Simulation summary

r2SCAN meta-GGA run on orthorhombic Al₅ZnNi₆ in No. 65 finished: elastic modulus c11 = 319 GPa, elastic modulus c12 = 53.9 GPa, elastic modulus c13 = 153 GPa, elastic modulus c22 = 318 GPa, elastic modulus c23 = 153 GPa, elastic modulus c33 = 220 GPa